Formula, Functional, Rh-P internuclear distance to the outgoing ligand in the undissociated reactant [Å], Total Wiberg-Mayer bond order to the leaving ligand, Inverse compliance constant of the breaking bond [N/m], Bader fragment charge of the leaving ligand before dissociation [e], De to unrelaxed fragments [kJ/mol]
gas-phase reaction RhCp(CO)(PF3) → RhCp(CO) + PF3, PBE0-D3(BJ), 2.127, 0.89, 282, 0.07, 254